cubic Er₃Cu₃Sb₄ (No. 220) was studied in r2SCAN meta-GGA, where its theoretical density equals 9.17 g/cc and its ΔE vs. competing phases equals -2 meV/atom.

Within r²SCAN+rVV10, trigonal Li₆TlLa₃Te₈ (No. 164) is found to have a theoretical density of 5.07 g/cc, a ΔE vs. competing phases of 67 meV/atom and an atomisation energy per atom of 3.82 eV/atom.

monoclinic lanthanum metaborate (No. 15) was studied in r2SCAN meta-GGA, where its theoretical density equals 4.21 g/cc, its ΔE vs. competing phases equals 5 meV/atom and its atomisation energy per atom equals 6.90 eV/atom. As measured, it has a density of 4.219 g/cm³ (single crystal, calculated from X-ray cell).

Within HSE06 hybrid DFT, trigonal MgPd₂Zn₂ (No. 164) is found to have a theoretical density of 7.19 g/cc and a ΔE vs. competing phases of 129 meV/atom.